DFT results

## TiAlBrCl5 (P1, triclinic)
MACE-MPA-0 (machine-learned potential) results
shear modulus (Hill average): 23.73 GPa
Young's modulus (Hill average): 55.25 GPa
highest zone-centre vibration of the computed cell: 293.1 cm⁻¹
Poisson's ratio (Hill average): 0.164
longitudinal speed of sound in a polycrystal: 4.484 km/s
transverse speed of sound in a polycrystal: 2.842 km/s